Computed values

1. non-crystalline InGaZnO4 formed by cooling at 270 kelvin per picosecond, O atom (bonded to 2 In, 1 Ga and 1 Zn at 1.98 to 2.34 Å), melt-quench model no. 6, without defects: LAK on r2SCAN geometries (remark: such values missed their lab check; a learned potential made the glass) ¹⁷O quadrupole coupling C_Q (eQV_zz/h) 1.33 MHz